Simulation summary

crystal	case	method	remark	stable charge with the Fermi level at the VBM of GaN [e]	stable charge with the Fermi level at the CBM of GaN [e]
an N vacancy near the interface of Si3N4 on the polar faces of GaN	3.4 Å into the amorphous Si3N4 from interface 1, the Ga face, (0001), of GaN against Si3N4	HISS	one site in one model; shallow levels aren't counted	1	-1